Computed values

PBEsol on HSE06 geometries gives Mg on B's site in h-BN (space group P63/mmc) (at the measured lattice, charge +1, spin 1, about C3v symmetry, nucleus: B with 3 N at 1.44 to 1.45 Å, 3.43 Å from the atom with the most spin, mean of 3 alike) an a_iso(¹¹B) of 0.00 MHz, a ¹¹B anisotropic hyperfine constant b (A∥ = a + 2b) of 0.28 MHz, a ¹¹B nuclear quadrupole coupling eQV_zz/h of 3.46 MHz and an integrated spin magnetization in the atom's Voronoi volume of 0.000 electrons.